Computed values

[r2SCAN meta-GGA] Co3FeO8 (space group Immm, No. 71): density = 5.81 g/cm³, energy above competing phases = 19 meV/atom, cohesive energy = 4.64 eV/atom, states at Fermi level = 0.31 per eV per atom
[r2SCAN meta-GGA] Nd5Se4 (space group R-3m, No. 166): density = 6.72 g/cm³, energy above competing phases = 40 meV/atom, states at Fermi level = 0.55 per eV per atom
[r2SCAN meta-GGA] HfAl2Ge (space group I-4m2, No. 119): density = 7.57 g/cm³, energy above competing phases = 72 meV/atom, cohesive energy = 4.70 eV/atom, states at Fermi level = 0.21 per eV per atom
[r2SCAN meta-GGA] Au7Zn (space group Fm-3m, No. 225): density = 17.47 g/cm³, energy above competing phases = 20 meV/atom, cohesive energy = 3.23 eV/atom, states at Fermi level = 0.30 per eV per atom